Q: What does r2SCAN give for Sn3GeO5 in No. 4?
A: The density is 5.69 g/cm3, the decomposition energy ΔEd (compound minus competing phases) is 90 meV per atom and the energy of cohesion is 4.56 eV atom⁻¹.

Task: estimate the r2SCAN result for TlCdZr2 in No. 123.
Answer: density 9.47 g/cm3, decomposition energy ΔEd (compound minus competing phases) 3 meV per atom, energy of cohesion 3.81 eV atom⁻¹ and total DOS at the Fermi energy 0.74 per eV per atom

Task: estimate the r²SCAN+rVV10 result for Ga3CuAs2Te2 in No. 115.
Answer: density 5.71 g/cm3, decomposition energy ΔEd (compound minus competing phases) 16 meV per atom and energy of cohesion 3.41 eV atom⁻¹

In experiments on Th3N4 (R-3m), the density is 10400 kg/m³ (hexagonal).
Task: estimate the r²SCAN+rVV10 result for trithorium tetranitride (Th3N4) in No. 166.
Answer: density 10.60 g/cm3, decomposition energy ΔEd (compound minus competing phases) -227 meV per atom and energy of cohesion 7.36 eV atom⁻¹

Q: What does r2SCAN give for CdAgTi4C2 in No. 187?
A: The density is 6.23 g/cm3, the decomposition energy ΔEd (compound minus competing phases) is 36 meV per atom, the energy of cohesion is 5.31 eV atom⁻¹ and the total DOS at the Fermi energy is 0.56 per eV per atom.

Q: What does r²SCAN+rVV10 give for CuDyEuS3 in No. 62?
A: The density is 6.30 g/cm3 and the decomposition energy ΔEd (compound minus competing phases) is -17 meV per atom.

Q: What does r2SCAN give for Ho3Sm2Si4 in No. 14?
A: The density is 7.14 g/cm3, the decomposition energy ΔEd (compound minus competing phases) is -15 meV per atom and the total DOS at the Fermi energy is 0.64 per eV per atom.

Q: What does r2SCAN give for NaTi2O4 in Pnma?
A: The density is 4.16 g/cm3, the decomposition energy ΔEd (compound minus competing phases) is -22 meV per atom, the energy of cohesion is 6.14 eV atom⁻¹ and the total DOS at the Fermi energy is 0.28 per eV per atom.

Q: What does r2SCAN give for Ca2SrO3 in No. 164?
A: The density is 4.02 g/cm3, the decomposition energy ΔEd (compound minus competing phases) is 25 meV per atom and the energy of cohesion is 5.53 eV atom⁻¹.

Q: What does r2SCAN give for Lu6WO12 in R-3?
A: The density is 9.76 g/cm3, the decomposition energy ΔEd (compound minus competing phases) is -10 meV per atom and the energy of cohesion is 7.18 eV atom⁻¹.

Task: estimate the r2SCAN result for GaInMgTe4 in No. 82.
Answer: density 4.99 g/cm3, decomposition energy ΔEd (compound minus competing phases) 0 meV per atom and energy of cohesion 2.91 eV atom⁻¹

Q: What does r2SCAN give for Ir4RbSb12 in No. 204?
A: The density is 9.21 g/cm3, the decomposition energy ΔEd (compound minus competing phases) is 17 meV per atom, the energy of cohesion is 3.91 eV atom⁻¹ and the total DOS at the Fermi energy is 0.49 per eV per atom.

Q: What does r2SCAN give for LuMgCrS4 in Imma?
A: The density is 4.26 g/cm3, the decomposition energy ΔEd (compound minus competing phases) is 50 meV per atom and the energy of cohesion is 4.70 eV atom⁻¹.

Task: estimate the r²SCAN+rVV10 result for hafnium tungstate (HfW2O8) in No. 15.
Answer: density 8.12 g/cm3, decomposition energy ΔEd (compound minus competing phases) 34 meV per atom and energy of cohesion 6.91 eV atom⁻¹

Q: What does r2SCAN give for NiY2P2 in No. 194?
A: The density is 5.19 g/cm3, the decomposition energy ΔEd (compound minus competing phases) is 18 meV per atom, the energy of cohesion is 5.47 eV atom⁻¹ and the total DOS at the Fermi energy is 0.31 per eV per atom.

Task: estimate the r²SCAN+rVV10 result for Na2SnS2 in Pbcn.
Answer: density 2.95 g/cm3, decomposition energy ΔEd (compound minus competing phases) 11 meV per atom and energy of cohesion 3.40 eV atom⁻¹

Q: What does r2SCAN give for strontium gallate (SrGa2O4) in No. 173?
A: The density is 4.74 g/cm3, the decomposition energy ΔEd (compound minus competing phases) is 15 meV per atom and the energy of cohesion is 5.14 eV atom⁻¹.

Task: estimate the r2SCAN result for ZrSrP2 in No. 166.
Answer: density 4.32 g/cm3, decomposition energy ΔEd (compound minus competing phases) -28 meV per atom, energy of cohesion 5.00 eV atom⁻¹ and total DOS at the Fermi energy 0.10 per eV per atom

Task: estimate the r²SCAN+D4 result for Ge2Te3 in No. 5.
Answer: density 5.10 g/cm3 and decomposition energy ΔEd (compound minus competing phases) 17 meV per atom

Task: estimate the r2SCAN result for SnCdAg2Te3S in No. 8.
Answer: density 5.71 g/cm3, decomposition energy ΔEd (compound minus competing phases) 25 meV per atom and energy of cohesion 2.78 eV atom⁻¹

When Al6C3N2 (R-3m) is measured, the density is 3.076 g/cm³ (X-ray density, X-ray diffraction).
Task: estimate the r2SCAN result for Al6C3N2 in No. 166.
Answer: density 3.15 g/cm3, decomposition energy ΔEd (compound minus competing phases) 58 meV per atom and energy of cohesion 5.58 eV atom⁻¹

As measured, Bi2GeTe4 (R-3m) has a density of 7.512 g/cm³ (trigonal, calculated from X-ray cell).
Task: estimate the vdW-DF-cx result for Bi2GeTe4 in No. 166.
Answer: density 7.50 g/cm3 and decomposition energy ΔEd (compound minus competing phases) 4 meV per atom

Task: estimate the r2SCAN result for Ga2Ag3Ca in No. 191.
Answer: density 7.03 g/cm3, decomposition energy ΔEd (compound minus competing phases) 74 meV per atom, energy of cohesion 2.96 eV atom⁻¹ and total DOS at the Fermi energy 0.38 per eV per atom

In experiments on Bi2Ge2Te5 (P-3m1), the density is 7.244 g/cm³ (trigonal, calculated from lattice parameters).
Q: What does r²SCAN+D4 give for hexagonal Bi2Ge2Te5 in P-3m1?
A: The density is 7.08 g/cm3 and the decomposition energy ΔEd (compound minus competing phases) is 43 meV per atom.